{"formula": "GaAl3As4", "sg": "Pm, No. 6", "case": "+0.75% shear strain between [001] and [100]", "xc": "PBEsol+D3(BJ)", "effective mass of electrons [m_0]": 0.10}
{"formula": "GePb4", "sg": "R-3m, No. 166", "xc": "GGA-PBE", "C33 [GPa]": 46.87, "C44 [GPa]": 10.66}